## BiIn<sub>2</sub>S (#123)
HISS results
electronic DOS in a window of about ±0.2 eV centered on the Fermi energy: 0.271 states/eV per atom
average electron speed at the Fermi level: 11.47 10⁵ m/s

## α-Sr2CrO4 (I4/mmm), spins up-up-down
BLYP results
remark: doubtful: it includes the strain energy of another functional's geometry
ΔE relative to the FM-initialised state: 45.70 meV per Cr atom

## Ga<sub>2</sub>TeS (#160)
r2SCAN+D3(BJ) results
volume: 25.9 Å^3/atom

## Y<sub>4</sub>Si<sub>5</sub>Ge (#12)
PET-MAD-S 1.6 (machine-learned potential) results
volume: 20.5 Å^3/atom